According to GGA-PBEsol, Au5W (space group P-62m) has a density of states within about 0.2 eV of the Fermi level of 0.578 states/eV per atom.

At the HSE06 level, rock-salt GaAs (space group Fm-3m) (on the lattice of GaP) shows a bulk modulus of 143 GPa. When unstrained GaAs (cubic, F-43m) is measured, the bulk modulus is 75 GPa.

At the GGA-PBEsol level, BiInPd3Ni (space group P3m1) shows a formation energy of -0.2 eV/atom.

At the GGA-PBEsol level, ZnSnSe2 (space group I-42d) shows a hole mass (harmonic mean over directions) of 0.874 m_e.

According to r²SCAN, IrMg2Ca (space group Cmcm) (+0.5% biaxial strain in the (001) plane) has a longest distance from Ir to its first shell of neighbours of 3.063 Å and a strain normal to the (001) plane of -0.400 %.

According to GGA-PBEsol, NiCo3Ru2 (space group Pm) has a volume of 11 Å³/atom.

At the PET-OMat-S (machine-learned potential) level, FeRh4La2Sb3 (space group P-4m2) shows a shear modulus (Hill average) of 38.35 GPa, a Young's modulus (Hill average) of 103.9 GPa, an elastic constant C11 of 165.2 GPa, an elastic constant C12 of 76.52 GPa, an elastic constant C13 of 104.7 GPa and an elastic constant C33 of 174.9 GPa.

According to r²SCAN, AgScSe2 (space group P3m1) (on the lattice of ScAgS2) has an elastic constant C11 of 127.5 GPa, an elastic constant C12 of 92.58 GPa, an elastic constant C13 of 102.4 GPa, an elastic constant C33 of 167.0 GPa and an elastic constant C44 of -30.38 GPa.